Formula & Symmetry & System & Theory & Result \\
\hline
PbSnF₂Cl₂ & P4mm & - & DFT-PBE & CBM effective mass 0.45 mₑ \\
CdHgSTe & P3m1 & -2% biaxial strain in the (0001) plane & r2SCAN+rVV10 & calculated E_gap 0.0 eV \\
NbTaGe₂ & P4/mmm & - & DFT (LDA) & lowest optical phonon frequency at Γ (imaginary shown as negative) -44.45 cm⁻¹ \\
Cs₂CuBiF₆ & P4/mmm & - & SevenNet-0 (machine-learned potential) & elastic constant C44 7.28 GPa; Voigt-Reuss-Hill Poisson ratio ν_VRH 0.278; polycrystalline longitudinal sound velocity 2.745 km s⁻¹; polycrystalline transverse sound velocity 1.522 km s⁻¹; Θ_D (elastic) 182.2 K \\